DFT results

compound & symmetry & case & method & remark & result \\
\hline
Cu$_{2}$ZnSnS$_{4}$ & I$\bar{4}$2m, tetragonal & Re-on-Sn substitution, 1/5 substitution & LDA & doubtful & calculated widest gap near the Fermi level 0.252 eV \\
InAlAsSb & Pmmn & (100) surface, 17.5 Å film & HSE06 & - & calculated band gap 0.00 eV \\
tetragonal In$_4$Pd & P4/nbm, tetragonal & - & r2SCAN & doubtful & volume 24.8 Å³/atom \\
tetragonal Sn$_3$GeTe$_4$ & P4/mmm, tetragonal & - & r2SCAN & - & calculated band gap 0.00 eV \\
tetragonal CoLaAs$_2$ & P4/nmm, tetragonal & - & HSEsol & - & calculated band gap 0.00 eV \\
monoclinic Ni$_9$PdCo$_3$Fe$_3$ & Pm, monoclinic & platinum-on-cobalt substitution (PtCo) (next to 1 Co, 2 Fe, 7 Ni and 2 Pd), 1 in every 6 substituted & SevenNet-l3i5 (machine-learned potential) & - & substitution energy -0.22 eV \\
Fe2Pt & I41/amd & (001) surface, 22.6 Å film & PBEsol & - & net moment 1.95 μB/atom \\
trigonal Zr$_2$ScBa$_3$O$_9$ & P$\bar{3}$m1, trigonal & potassium-on-barium substitution (KBa) (site 2 of 2), 1 in every 6 substituted & r2SCAN & - & density of states within about 0.4 eV of the Fermi level 0.675 states/eV per atom \\
monoclinic MgK$_2$GeS$_4$ & C2, monoclinic & (1 0 0) face, 3.5 Å thin film & HISS+SOC & - & calculated band gap 3.67 eV \\
Ca2NiWO6 & P21/c & - & HSE06 & - & energy of formation -2.52 eV/atom \\
RaTe & - & slab cut parallel to the (110) plane, approximately 13 Å thick & TASK & - & electron affinity 0.93 eV \\
triclinic Mo$_{13}$W$_2$ & P$\bar{1}$, triclinic & neutral missing tungsten atom (VW), periodic cell with 30 atoms & r2SCAN & - & mean outward shift of the defect site's first shell of neighbours -0.009 Å; largest shift of a host atom 0.036 Å \\
Cd2SSe & I-42d & - & HISS & - & calculated band gap 2.16 eV \\
vacancy-ordered double perovskite Cs$_2$TeCl$_6$ & Fm$\bar{3}$m, cubic & - & PET-OMat-S (machine-learned potential) & - & energy of formation -1.52 eV/atom \\
Ti6CoNi2Pd3 & Cmmm & - & EAM (force field) & doubtful: it relaxed to a cell whose proportions differ from the given one's by over 8% & shear modulus (Hill average) 30.88 GPa; Young's modulus (Hill average) 85.71 GPa; highest zone-centre vibration of the computed cell 276.2 cm⁻¹; energy of mixing from Ti2CoPd and Ti2NiPd in the P4/mmm structure 0.521 meV/atom; Poisson's ratio (Hill average) 0.388; longitudinal speed of sound in a polycrystal 4.896 km/s \\
triclinic Ga$_8$As$_3$Sb$_5$ & P1, triclinic & tin-on-antimony substitution (SnSb) (site 5 of 5), 1 in every 10 substituted & r2SCAN+SOC & - & density of states within about 0.4 eV of the Fermi level 0.115 states/eV per atom \\
rhombohedral Ir$_3$Hf$_2$Y$_2$ & R$\bar{3}$m, rhombohedral & (10$\bar{1}$1) face, 3.9 Å thin film & HISS & - & density of states within about 0.2 eV of the Fermi level 0.676 states/eV per atom \\
hexagonal Ag$_7$Pd$_2$ & P$\bar{6}$2m, hexagonal & lithium-on-silver substitution (LiAg) (13-fold site), 1 in every 21 substituted & PBEsol & - & substitution energy -0.58 eV \\
Pd5SnSe2 & - & Ni substituting for Pd (10-fold site) in a sheet, 1 in 20 & HISS & - & calculated gap between filled and empty levels 0.000 eV \\
AgCo4MnTe5Se3 & Cm & - & r2SCAN & - & mean distance from Se to its 4 nearest neighbours 2.450 Å; mean distance from Te to its 4 nearest neighbours 2.590 Å \\
cubic Hf$_3$MgN$_4$ & Pm$\bar{3}$m, cubic & - & r2SCAN & - & lattice constant a 4.486 Å \\
four-layer hexagonal RuBaO$_3$ & - & - & HSE12s & - & density of states within about 0.4 eV of the Fermi level 0.441 states/eV per atom \\
trigonal BiGa$_3$Sb$_2$Se$_6$Te$_3$ & P31m, trigonal & - & r2SCAN+D3(BJ) & - & volume 26.2 Å³/atom \\
orthorhombic Hg$_3$STe$_2$ & Cmc2$_1$, orthorhombic & (1 0 0) face, 13.4 Å thin film & HSE06 & - & calculated band gap 1.14 eV \\